LDA predicts that Ni3Fe [P63/mmc] has a near-Fermi-level density of states (DOS, window half-width ≈ 0.2 eV) of 0.834 states/eV per atom, a spin polarization near the Fermi level of -59.11 %, a maximum site-projected spin moment of 2.606 Bohr magnetons and an energy relative to the Pm-3m phase of 1.21 meV/atom. When Ni3Fe (Pm-3m) is measured, the ordered moment is 3 μB (for Fe, ordered alloy, approximate value, neutron scattering).